{"compound": "single silicon atom on the (111) face of iridium", "method": "r2SCAN+rVV10", "nearest Ir neighbor distance at the minimum-energy binding site [Å]": 2.35, "vertical adatom height in the most favourable adsorption site, referenced to the clean surface's outermost atom [Å]": 1.74, "Bader charge in the ground-state adsorption site [e]": 1.11, "abs(ms) of the adatom from Hirshfeld partitioning, lowest-energy adsorption site [μB]": 0.00, "energy in the hcp hollow less that in the fcc hollow [eV]": -0.065}